Calculated properties

compound & symmetry & case & functional & remark & result & experimental value \\
\hline
tetragonal SnPb$_3$Se$_2$Te$_2$ & P4/mmm & [110] axis strained uniaxially by -0.75% & MS1 & - & atomic volume 31 Å³/atom & - \\
HfTe5 & Cmcm & -4.5% uniaxial strain along [100] & SCAN+rVV10 & - & strain energy 15.98 meV/atom; stress along the uniaxial loading direction (positive for tension) -3.175 GPa & - \\
CoNi2Si4 & R-3m & on the lattice of PtNi2Si4 & r2SCAN meta-GGA & - & density of states within about 0.2 eV of the Fermi energy 0.408 states/eV per atom; G$_{VRH}$ 64.62 GPa; Hill Young's modulus E$_H$ 165.6 GPa; C11 199.7 GPa; C12 118.8 GPa; C13 57.65 GPa & - \\
LiAlO2 & I-42d & I-4 order & DFT (PBEsol) & - & calculated VBM–CBM gap 5.0 eV & - \\
monoclinic Ni$_3$CoTi$_4$Si$_4$ & Pm & [010] axis strained uniaxially by -1.5% & mBEEF & - & density of states within about 0.4 eV of the Fermi energy 0.584 states/eV per atom & - \\
tetragonal Al$_2$ZnTa & I4/mmm & - & r2SCAN meta-GGA & - & density of states within about 0.2 eV of the Fermi energy 0.371 states/eV per atom; average Fermi velocity 5.209 10⁵ m/s; G$_{VRH}$ 95.04 GPa; Hill Young's modulus E$_H$ 233.2 GPa; C11 220.6 GPa; C12 141.4 GPa & - \\
trigonal Ni$_3$Pd$_3$Co$_4$ & P3m1 & - & vdW-DF2 & - & calculated VBM–CBM gap 0.0 eV & - \\
ScPt2Ga7 & I4/mmm & -2.4% biaxial strain in the (110) plane & DFT (PBEsol) & - & density of states within about 0.2 eV of the Fermi energy 0.289 states/eV per atom; direction-averaged in-plane stress σ$_{ip}$ (positive for tension) -3.356 GPa & - \\
orthorhombic ordered Hf$_{0.5}$Zr$_{0.5}$O$_2$ & Cmmm & - & DFT (PBEsol) & - & calculated lowest direct bandgap 3.614 eV & - \\
tetragonal MoAg$_2$MgSe$_4$ & I$\bar{4}$ & - & r2SCAN+D3(BJ) & not the ground state & atomic volume 26 Å³/atom & - \\
rhombohedral InAlMgGeO$_6$ & R3 & - & MVS & - & electron effective mass m* 0.32 m₀ & - \\
CuAu-ordered CuInS2 & P-4m2 & +1.6% biaxial strain in the (001) plane, other dimensions held & HSE06 hybrid DFT & - & calculated VBM–CBM gap 1.1 eV & unstrained CuInS2 (chalcopyrite): band gap = 1.5 eV (direct, rounded value) \\
1T-VTe$_2$ & P$\bar{3}$m1 & FM spin arrangement & RPA@PBEsol & doubtful: it includes the strain energy of another functional's geometry & formation energy per atom -0.4 eV/atom & - \\
rhombohedral ZnSrSi$_2$O$_6$ & R$\bar{3}$ & - & SOGGA & - & formation energy per atom -2.6 eV/atom & - \\
monoclinic HgCs$_2$S$_2$ & C2/m & - & AM05 & - & hole eff. mass (directional harmonic avg.) 1.036 m₀ & - \\
rhombohedral CdCaC$_2$O$_6$ & R$\bar{3}$ & - & MACE-MPA-0 (machine-learned potential) & - & atomic volume 12 Å³/atom & - \\